cobalt impurity at the CSL Σ9 (114)[1-10] symmetric tilt boundary in fcc iridium, preferred segregation site, areal solute density 1/1.25 nm⁻²; DFT-r2SCAN; shortest Co–Ir interatomic distance involving the solute 2.56 Å; Co solute charge from Bader analysis 0.55 e; m_Hirshfeld of the Co solute 1.83 μ_B; site volume of the Co solute from Voronoi tessellation 13.8 Å^3
the reaction Ru(acac)2(CO)2* → Ru(acac)(CO)2* + acac* on Ru(10-15) precovered with 5.9 Si per nm², 1.69 nm² cell, acac: acetylacetonate; rev-vdW-DF2 (remark: this method missed its lab check on clean surfaces' barriers; the clean surface was searched harder than the layer; DFT didn't follow the whole path; the clean surface's value is doubtful; it binds differently on the clean surface); difference in gas-referenced transition-state energy between the covered and clean surfaces (covered − clean) 2.23 eV
O vacancy with added H near the amorphous HfO2/amorphous SiO2 interface, 2.0 angstroms inside the HfO2 (amorphous) from interface 1; DFT-HSE06 (remark: one site in one model; the defect moves or rebonds away from this site; a lower structure may be missing; the passivant doesn't stay bonded at the defect; a nearby site is lower; a lower state of another sort isn't counted; not checked against measurements); binding energy of H relative to a free H atom (positive if bound), charge state +2 before and after binding 0.48 eV
m-HfO2, Sn–Sr complex (Sn_Hf–Sr_Hf), charge -1, spin 1/2, about C1 symmetry, nucleus: Hf with 7 O at 2.04 to 2.21 Å, 2.17 Å from the atom with the most spin; DD-PBE0 on HSE06 geometries (remark: this charge is never the stable one; the isotropic part lacks core polarization); isotropic hyperfine coupling constant of ¹⁷⁷Hf -9.37 MHz; ¹⁷⁷Hf dipolar HFC A_dip (A∥ = A_iso + 2A_dip) -0.48 MHz
bare p(2x2) Ge(100) slab with buckled Ge–Ge dimers, band of the N-C stretch of CH3 bonded to N (mixed with the rock of CH3 bonded to N; N-C stretch of CH2 bonded to C and N; the 2nd highest in wavenumber of 3 such; one mode per cell) at the reacting site after the step Hf(NEtMe)4 → Hf(NEtMe)3* + NEtMe*, 1.3 nm² surface cell; DFT-PBEsol (remark: another conformer than in r2SCAN+rVV10; the product may have lower forms); avg. bond length (stretching bonds) 1.448 Å
Al [Fm-3m], adsorbed atomic C on the (111) surface, unreconstructed, with the B step (close-packed, with a triangular microfacet), on the vicinal (332) surface with terraces 13.1 Å wide, one C per 8.5 Å of step, with C in the terrace's middle, bonded to 4 Al of the terrace; DFT-PBEsol (remark: not checked against measurements; on a coarse k-mesh; may be a saddle); energy relative to the most stable mid-terrace site 0.56 eV
a shorted capacitor of tetragonal (P4mm) KNbO3 (001) between Ir(001) electrodes, 16 cation planes thick, ending in NbO2 below and KO above, fcc Ir strained to fit the film, abrupt single-domain model, polarized toward the top interface, reached by spontaneous reversal from the opposite polarity; PBEsol with a finer k-mesh on r2SCAN+rVV10 geometries (remark: the same calculation in HSE06 missed its lab check; sensitive to the k-mesh; a band edge is near the Fermi level in r2SCAN+rVV10, so carriers may spill into the film); electron injection barrier at the electrode from which the polarization points away 0.12 eV; electron Schottky barrier height with polarization pointing toward the interface -0.06 eV; hole injection barrier at the electrode from which the polarization points away 1.43 eV; hole barrier height for polarization directed toward the interface 1.61 eV
pristine Cu(111) after an uptake of 18.2 Cl atoms nm⁻², recoil ejection of Cl from the surface, PKA: outermost Cl with 2 Cl–Cu bonds to the surface, E_PKA = 4.337 eV, direction: outward normal, cell: 0.66 nm², temperature: 0 K, one trajectory; r2SCAN molecular dynamics; maximum restoring force F_max on Cl 2.20 eV/Å; chlorine height increase Δh at peak force 0.77 Å; exit angle relative to the surface normal as the chlorine breaks free 19 °; tangential kinetic energy of the chlorine atom as it breaks free of the surface 0.08 eV; kinetic energy of the substrate when Cl clears the surface 0.50 eV; maximum substrate atom displacement at the moment of Cl escape 0.52 Å
a-InGaZnO4, O atom (neighbours Ga at 1.85 Å (which has 4 O), Zn at 1.91 Å (4 O), In at 2.16 Å (5 O); 1.68 Å from the defect) at an O vacancy (charge +2; the missing O was bonded to 1 In, 1 Ga and 2 Zn; nearest metals Zn at 1.9 Å, Ga at 2.0 Å, Zn at 2.4 Å, In at 2.5 Å and Ga at 3.2 Å), 1 eV broadening, energies calibrated against the measured ZnO peak; LAK with a full core hole on r2SCAN geometries (remark: not checked against measurements; a learned potential made the glass); oxygen K-edge photoabsorption cross section at peak 1 of 3 1.21 Mb; σ_abs at O K-edge peak 2 of 3 0.62 Mb; O K-edge XANES peak cross-section (peak 3 of 3) 0.51 Mb
β-Si3N4(10-10) with 4.5 NH2 and 4.5 NH per nm², band of the Hf-N stretch of N bonded to two C and Hf (mixed with the rock of CH3 bonded to N; 2 modes per cell) at the reacting site after the step N-H* + Hf(NMe2)4 → N-Hf(NMe2)3* + HNMe2, 1.3 nm² cell; rev-vdW-DF2 (remark: not checked against measurements; the product may have lower forms; less sure, as it couples to atoms that were held); IR band intensity per simulation cell (electric field along the surface normal) 9.9 km/mol
RuTi [Pm-3m], Cr migration by the vacancy mechanism, on Ti's site, paired with a vacancy of Ti; optB86b-vdW on r2SCAN geometries (remark: not checked against measurements; an upper bound; activation energies built on it missed their lab check); migration barrier in all three dimensions 2.62 eV; maximum saddle-point energy of the dopant-moving jumps, with the lowest dopant–vacancy pair as zero 2.58 eV
monoclinic ZrO2 (-111) surface without adsorbates, etch step ClF3(g) → ClF2 (on 1 O) + F (on 1 Zr) (ClF3 breaking its Cl-F bond), cell area 1.33 nm²; r2SCAN+rVV10; vacuum-aligned HOMO level of the starting slab -6.88 eV; pre-reaction lowest unoccupied energy level of the slab with respect to vacuum -2.72 eV
amorphous Ti45Al30O25 (a-Ti45Al30O25), melt-quench model; LDA on PBEsol geometries (remark: a learned potential made the glass); Fermi-level density of states 0.66 states/(eV atom)
sapphire (Al2O3), C–Zr complex (C_Al–Zr_Al), charge +1, spin 1/2, about C3 symmetry, nucleus: O with 4 Al at 1.84 to 2.00 Å, 3.86 Å from the atom with the most spin, mean of 3 alike; DFT-HSE06 (remark: this charge is never the stable one); integrated p spin density inside the atomic PAW sphere 0.003 electrons
4H-SiC, Si-on-C antisite defect next to a vanadium-on-Si substitution, 4H polytype, charge state -1, C_3v symmetry; DFT-r2SCAN; average Si–Si bond length over 3 bonds to the defect Si 2.173 Å; total magnetic moment (spin contribution) 2 μ_B
amorphous 2:1:1 indium-gallium-zinc oxide, O atom (bonded to 1 In, 1 Ga and 1 Zn; to 1 In, 2 Ga and 1 Zn without the defect; 2.37 Å from the defect) at an O vacancy (charge 0; the missing O was bonded to 1 In and 2 Ga; nearest metals Ga at 1.1 Å, Ga at 1.7 Å, In at 2.6 Å, In at 3.0 Å and Zn at 3.3 Å); DFT-r2SCAN (remark: not checked against measurements; a learned potential made the glass; with the core hole its sign may differ); initial-state O 1s core-level binding energy shift relative to the O average in the defect-free film 0.06 eV; change in the atom's initial-state O 1s binding energy on introducing the defect -0.09 eV
clean (110) surface of InP, reaction H2O → OH* + H* (dissociative adsorption), 1.47 nm² supercell; transition-state theory on HSE06-D3(BJ)//r2SCAN+rVV10 (remark: r2SCAN+rVV10 missed its lab check on barriers); log10 of the surface reaction rate constant in s⁻¹, starting from the adsorbed state, at 400 °C 1.3
gaseous TiCp(OH)2, name: (cyclopentadienyl)dihydroxotitanium; G0W0@ωB97X-D3(BJ)//ωB97X-D3(BJ) (remark: not checked against measurements); ionisation energy of occupied level 13, counted from the highest, degenerate levels grouped 22.8 eV; ionisation energy of occupied level 14, counted from the highest, degenerate levels grouped 27.2 eV; ionisation energy of occupied level 15, counted from the highest, degenerate levels grouped 29.5 eV
amorphous Ga-Zn-O with Ga:Zn = 1:1, O atom (neighbours Zn at 1.89 Å (which has 3 O), Zn at 1.91 Å (3 O), Zn at 1.95 Å (4 O), Zn at 2.13 Å (4 O); 2.73 Å from the defect) at an O vacancy (charge +2; the missing O was bonded to 1 Ga and 2 Zn; nearest metals Ga at 2.3 Å, Zn at 2.4 Å, Zn at 2.9 Å, Ga at 2.9 Å and Ga at 3.1 Å); LAK with a full core hole on r2SCAN geometries (remark: such values missed their lab check; a learned potential made the glass); O K-edge NEXAFS onset shift referenced to the same atom without the defect -0.16 eV; E_centroid(with defect) − E_centroid(without defect) for the same atom's O K-edge absorption -0.07 eV
shorted capacitor of polar (Pca21) Hf0.5Zr0.5O2 (001) on Ti-ended TiN(111) and under Nb-ended NbN(111), 8 cation planes thick, ordered alloy, rock-salt TiN and rock-salt NbN strained to fit the film, abrupt single-domain model, polarization counted from cubic fluorite, at the bottom electrode; r2SCAN+rVV10 (remark: this method missed its lab check; an electrode reconstructed; includes any change in the interface's bonding); screening length λ_eff 0.044 Å
zinc-blende ZnSe [F-43m], interstitial Pd; r2SCAN with HSE06 band edges (remark: a lower state may be missing; a further charge may be stable); lowest stable defect charge state 0.00 e
a single Sn adatom on Zr(0001); DFT-PBEsol; adatom–Zr bond length (shortest) at the lowest-barrier diffusion transition state 2.87 Å; height h at the TS of the most favorable hop, above the top atom of the clean surface 2.17 Å; magnitude of the adatom's Hirshfeld magnetic moment (spin only) at the easiest hop's transition state 0.00 μ_B
the reactant complex of the gas-phase reaction MoH2Cp2 + Si(NH2)(OSiH3)3 → MoH(NHSi(OSiH3)3)Cp2 + H2, singlet; second reactant: a molecular model of an amino group on oxide; surface modeled: silicon oxynitride; ωB97M-V//ωB97X-D3(BJ) (remark: not checked against measurements); enthalpy minus the summed enthalpies of the isolated reactants, all at 298 K -40.5 kJ/mol
CF2C(O)CHC(CF3)O* dissociating to CF2C(O)CC(CF3)O* + H* on Al/Cu-terminated η2-CuAl(001) (b < c < a); RPBE//rev-vdW-DF2; forward activation barrier from the adsorbed reactant 1.79 eV